Simulation summary

LaP$_{5}$ (space group P2$_{1}$/m, No. 11), biaxially strained by -0.75% in the (001) plane by GGA-PBEsol (remark: doubtful: this method may have relaxed the cell to another structure than the given one) → longest distance from La to its first shell of neighbours 3.230 Å, strain normal to the (001) plane 0.331 %
orthorhombic TiLa$_{2}$O$_{5}$, biaxially strained by -1% in the (001) plane by GGA-PBEsol → longest distance from La to its first shell of neighbours 2.552 Å, strain normal to the (001) plane 1.340 %